First-principles data

According to r2SCAN, Ag2 Pd3 Sn2 (space group R3m, rhombohedral) (on the lattice of Mg2Pd3Sn2) has an electron-phonon resistivity at 300 K of 10.9 micro-ohm cm.